DFT results

TaNbC2 (P-6); DFT (PBE) (remark: doubtful: the cell's symmetry or starting geometry may have kept it from a lower structure); bulk modulus B0: 251 GPa
Nb2CO (R-3m); MACE-MPA-0 (machine-learned potential); bulk modulus B0: 194 GPa